First-principles data

- TaN in P63/mmc, -4.5% biaxial strain in the (0001) plane, other dimensions held: DFT-r2SCAN DOS within ~0.2 eV of EF 0.177 states/eV per atom, mean Fermi velocity ⟨vF⟩ 6.237 10⁵ m/s, elastic strain energy 130.4 meV atom⁻¹, average in-plane stress (σxx + σyy)/2 (tensile > 0) -47.45 GPa
- W3Pd2Si4 in C2/m: DFT-PBEsol computed electronic band gap 0.0 eV
- Ti2W5 in Fmmm: EAM (force field) average volume per atom 16 Å³ per atom
- Co2PtNiSi4 in Pm, +2% biaxial strain in the (010) plane: GFN1-xTB (tight binding) (remark: doubtful: it relaxed to a cell whose proportions differ from the given one's by over 8%) elastic strain energy 5.103 meV atom⁻¹, average in-plane stress (σxx + σyy)/2 (tensile > 0) 3.072 GPa
- RuCo2NiSi8 in Cm, at 12 GPa: optB88-vdW DOS within ~0.4 eV of EF 0.336 states/eV per atom
- Ni8GeSi7 in Cm, -0.5% biaxial strain in the (001) plane: MACE-MPA-0 (machine-learned potential) elastic strain energy 0.391 meV atom⁻¹, average in-plane stress (σxx + σyy)/2 (tensile > 0) -1.026 GPa
- BaSn2PAs in P4mm: DFT-r2SCAN average volume per atom 34 Å³ per atom
- W2MoReS8 in P3m1: DFT (LDA) DOS within ~0.4 eV of EF 0.317 states/eV per atom
- ScCl3, nanosheet: DFT-HSE06 computed lowest direct bandgap 5.543 eV
- Y2GaAlN4 in P2/m: DFT-r2SCAN average volume per atom 12 Å³ per atom
- MoNiGe4 in R-3m: LAK (remark: doubtful: it includes the strain energy of another functional's geometry) enthalpy of formation 0.2 eV per atom
- Ti5Ga4 in P6_3/mcm, +1% uniaxial strain along [0001]: DFT-r2SCAN computed electronic band gap 0.0 eV